Computed values

Calculations on TbTlTe$_{2}$ in R$\bar{3}$m, rhombohedral with r2SCAN+rVV10 yield an energy of formation of -1.25 eV per atom.
With DFT (r2SCAN), we obtain for Cd$_{2}$Li in P6$_{2}$22, hexagonal an energy of formation of -0.16 eV per atom.